DFT results

baddeleyite-type HfO2, Hf-site Ta neighboring Hf-site La, in its lowest form at each charge by DD-r²SCAN (remark: the supercell may bias an open shell's anisotropy; not checked against measurements) → change in formation energy per unit tensile biaxial strain in the (001) plane for charge state -1 with the Fermi level at the valence band maximum -262 meV/%, rate of change of formation energy with axial tensile strain, stress applied along [100] only, charge -1, electron chemical potential at the valence band maximum -121 meV/%